We ran r2SCAN+rVV10 on anti-K2NiF4-type Sr4Sb2O (remark: doubtful: it includes the strain energy of another functional's geometry) and found that its ΔH_f is -1.85 eV/atom.
We ran optB88-vdW on tetragonal NiCoSi4 [P4/mmm] and found that its ΔH_f is -0.34 eV/atom.
When Sb4SeS [P-3m1] is calculated with r2SCAN+rVV10 (remark: doubtful: it includes the strain energy of another functional's geometry), the ΔH_f is -0.10 eV/atom.
When cubic InCu [Pm-3m] is calculated with SCAN, the ΔH_f is 0.15 eV/atom.
We ran revPBE on hexagonal InNiAu [P6_3/mmc] (remark: doubtful: it includes the strain energy of another functional's geometry) and found that its ΔH_f is 0.01 eV/atom.
When ScInSi2O7 [C2] is calculated with PBEsol, the ΔH_f is -2.74 eV/atom.
When HfZrTi2Si8 [Cm] is calculated with PET-OMAD-S (machine-learned potential), the ΔH_f is -0.68 eV/atom.
When monoclinic CdPbS2 [Cm] is calculated with rev-vdW-DF2, the ΔH_f is -0.50 eV/atom.
We ran PBEsol on rhombohedral V3Zr2N5 [R-3m] and found that its ΔH_f is -1.38 eV/atom.
We ran PBE+D3(BJ) on hexagonal SbNbBi2Br2 [P-6m2] and found that its ΔH_f is -0.12 eV/atom.
When orthorhombic TiZrSr2O6 [Amm2] is calculated with PBEsol, the ΔH_f is -3.27 eV/atom.
We ran PBE+U on tetragonal V2TiSr4O10 [I4/mmm] and found that its ΔH_f is -3.14 eV/atom.
We ran PBEsol on AlGa3P4 [R3m] and found that its ΔH_f is -0.45 eV/atom.
When rock salt barium sulfide is calculated with PBE, the ΔH_f is -2.11 eV/atom. Measurements on it find a formation enthalpy of -111.2 kcal/mol (291 K).
When hexagonal V12AsP6 [P-6] is calculated with PBE, the ΔH_f is -0.80 eV/atom.
We ran r2SCAN on rhombohedral LiAgSbNbO6 [R3] and found that its ΔH_f is -1.92 eV/atom.